Within r²SCAN+U, Am2FeO7Sb (space group Imma, orthorhombic) is found to have an electron mass (along b) of 3.8 m_e, an electron mass (along a) of 5.5 m_e and an electron mass (along c) of 6.3 m_e.
BeHgTe2 (space group Pna21, orthorhombic) was studied in r²SCAN+rVV10, where its electron mass (along b) equals 0.18 m_e, its electron mass (along a) equals 0.39 m_e and its electron mass (along c) equals 0.81 m_e.
Ra3Yb4O9 (space group R32) was studied in r2SCAN, where its electron mass (in the ab plane) equals 34 m_e.
Bi2O6PdSr (space group R3, rhombohedral) was studied in r2SCAN, where its electron mass (in the ab plane) equals 1.2 m_e and its electron mass (along c) equals 1.8 m_e.
Within r²SCAN+rVV10, KNaPt(CN)4·3H2O (space group Cc) is found to have an electron mass (along c) of 0.14 m_e, an electron mass (along b) of 13 m_e and an electron mass (normal to the bc plane) of 18 m_e.
B2CaO6Sr2 (space group R-3m, rhombohedral) was studied in r2SCAN, where its electron mass (in the ab plane) equals 0.68 m_e and its electron mass (along c) equals 0.41 m_e.
Within r2SCAN, Cu2MgS4Ti (space group I-42m, tetragonal) is found to have an electron mass (in the ab plane) of 1.5 m_e and an electron mass (along c) of 0.60 m_e.
Within r²SCAN+rVV10, Cl14HfNa (space group P1, triclinic) is found to have an electron mass (at 7° from c) of 39 m_e.
TlCrHfSe4 (space group P2/m) was studied in r²SCAN+rVV10, where its electron mass (along [10−1]) equals 0.26 m_e, its electron mass (along b) equals 0.26 m_e and its electron mass (at 12° from [101]) equals 33 m_e.
GeHf2O8Zr (space group I-42m, tetragonal) was studied in r2SCAN, where its electron mass (in the ab plane) equals 4.2 m_e and its electron mass (along c) equals 12 m_e.
BaAgScTe3 (space group Cmcm) was studied in r²SCAN+rVV10, where its electron mass (along a) equals 0.36 m_e, its electron mass (along b) equals 1.4 m_e and its electron mass (along c) equals 1.5 m_e.
Within r²SCAN+U, CaO6V2Y (space group P21, monoclinic) is found to have an electron mass (along b) of 2.6 m_e and an electron mass (along a) of 3.0 m_e.
Within r²SCAN+rVV10, C10H11CoNO8 (space group P21) is found to have an electron mass (along a) of 13 m_e.
C16H15AgClN3 (space group P-1) was studied in r²SCAN+rVV10, where its electron mass (at 2° from [1−10]) equals 8.5 m_e and its electron mass (at 27° from a) equals 13 m_e.
AgCl6RbSe (space group P312, trigonal) was studied in r²SCAN+rVV10, where its electron mass (in the ab plane) equals 5.3 m_e and its electron mass (along c) equals 2.2 m_e.
Within r²SCAN+rVV10, Cs4S4Sn (space group P42/nmc, tetragonal) is found to have an electron mass (in the ab plane) of 0.56 m_e and an electron mass (along c) of 0.53 m_e.
Within r²SCAN+rVV10, As2K2NaTl (space group Ibam, orthorhombic) is found to have an electron mass (along a) of 0.43 m_e, an electron mass (along b) of 0.85 m_e and an electron mass (along c) of 0.90 m_e.
Within r²SCAN+U+rVV10, Ba2Cl6Cr (space group P21/c, monoclinic) is found to have an electron mass (at 10° from c) of 14 m_e, an electron mass (along b) of 24 m_e and an electron mass (at 10° from the normal to the bc plane) of 42 m_e.
Within r²SCAN+rVV10, C2O2N2Br2 (space group P212121) is found to have an electron mass (along b) of 6.5 m_e and an electron mass (along c) of 18 m_e.
CoCs2Se2 (space group Ibam, orthorhombic) was studied in r²SCAN+rVV10, where its electron mass (along c) equals 2.0 m_e, its electron mass (along a) equals 19 m_e and its electron mass (along b) equals 25 m_e.
Within r²SCAN+rVV10, Br6GaK3Tl2 (space group C2/m, monoclinic) is found to have an electron mass (along b) of 0.38 m_e, an electron mass (at 23° from [101]) of 0.40 m_e and an electron mass (at 19° from [10−1]) of 0.80 m_e.
Within r²SCAN+rVV10, K2VAs2 (space group Ibam) is found to have an electron mass (along c) of 0.11 m_e, an electron mass (along b) of 3.8 m_e and an electron mass (along a) of 13 m_e.
Within r2SCAN, orthorhombic O12Sc2W3 is found to have an electron mass (along b) of 1.1 m_e, an electron mass (along c) of 1.1 m_e and an electron mass (along a) of 16 m_e.
AlBa2Se5Y (space group P-1, triclinic) was studied in r²SCAN+rVV10, where its electron mass (at 2° from b) equals 0.34 m_e, its electron mass (at 10° from the normal to the bc plane) equals 0.62 m_e and its electron mass (at 9° from the normal to the ab plane) equals 1.2 m_e.